compound  method  remark  result
Au(111) on TiSi-ended Ti5Si3(10−11) (Mn5Si3 structure)  r2SCAN+rVV10  this method failed its lab check  work of separation W$_{sep}$ 3.16 J/m2; interfacial work of adhesion (bounded above by 2γ of the metal) 2.45 J/m2; angle of contact 0 deg
Fm-3m Ag(100) on Pmn21 Te2SO7(010)  r2SCAN+rVV10  -  shortest interfacial contact distance 2.52 Å; interface dipole potential -0.37 eV